Zr2InN [P63/mmc], +2% biaxial strain in the (11-20) plane
functional: PET-OMAD-S (machine-learned potential)
volume: 17.5 Å³ per atom

SrIn2H2 [P-3m1, trigonal]
functional: PET-OMat-S (machine-learned potential)
volume: 19.8 Å³ per atom